C4HfTi2 in Immm, no. 71
functional: MACE-MPA-0 (machine-learned potential)
remark: without LO-TO splitting
highest-frequency Γ mode without LO–TO splitting: 795 1/cm

Nb2Si10TaV2 in I4/mmm, no. 139
functional: MACE-MPA-0 (machine-learned potential)
remark: without LO-TO splitting
highest-frequency Γ mode without LO–TO splitting: 385 1/cm

Cu2Mo2O7 in P-1, no. 2
functional: DFT (PBEsol)
remark: without LO-TO splitting
highest-frequency Γ mode without LO–TO splitting: 924 1/cm

Pd6PbSb in P4/mmm
functional: PET-OMAD-S (machine-learned potential)
remark: without LO-TO splitting
highest-frequency Γ mode without LO–TO splitting: 184 1/cm

Eu2FH3 in P-3m1, no. 164
functional: DFT (PBEsol)
remark: without LO-TO splitting
highest-frequency Γ mode without LO–TO splitting: 1164 1/cm

SrMoF6 in Fm-3m
functional: DFT (r2SCAN)
remark: without LO-TO splitting
highest-frequency Γ mode without LO–TO splitting: 626 1/cm

CaCe3Se4 in Cmmm, no. 65
functional: SevenNet-0 (machine-learned potential)
remark: without LO-TO splitting
highest-frequency Γ mode without LO–TO splitting: 172 1/cm

CoO6Sc2V in R3, no. 146
functional: MACE-MPA-0 (machine-learned potential)
remark: without LO-TO splitting
highest-frequency Γ mode without LO–TO splitting: 607 1/cm

Al2Hg2Y in I4/mmm, no. 139
functional: GAM
remark: without LO-TO splitting
highest-frequency Γ mode without LO–TO splitting: 295 1/cm

SbYZn in P63/mmc, no. 194
functional: DFT (PBEsol)
remark: without LO-TO splitting
highest-frequency Γ mode without LO–TO splitting: 186 1/cm

CoFeMnPd in I-4m2, no. 119
functional: DFT (PBEsol)
remark: not the ground state; without LO-TO splitting
highest-frequency Γ mode without LO–TO splitting: 284 1/cm

C3H12GaN in R3m
functional: vdW-DF3-opt1
remark: without LO-TO splitting
highest-frequency Γ mode without LO–TO splitting: 3030 1/cm